First-principles data

GaAl(BO3)2 (space group R-3, rhombohedral) by DFT (r2SCAN) => electronic permittivity by r2SCAN 3.25
Ba4Mg2B3C9O15N9 (space group R3) by DFT (r2SCAN) => electronic permittivity by r2SCAN 3.15
Be2SeS (space group Pna21, orthorhombic) by DFT (r2SCAN) => electronic permittivity by r2SCAN 5.28
K4Ag2InAlAs4 (space group I222) by DFT (r2SCAN) => electronic permittivity by r2SCAN 8.02